Computed values

When the reaction CuO(Cp)* → Cu(Cp)* + O* on Cu(111) is calculated with rev-vdW-DF2 (remark: the saddle has no imaginary mode on a rigid slab), the d(Cu–O) at the transition state for the bond being cleaved is 2.66 Å, the q$_{ads}$(TS), net Bader charge is -0.94 e and the ΔE$_{ZPE}$‡ for the forward reaction is 0.00 eV.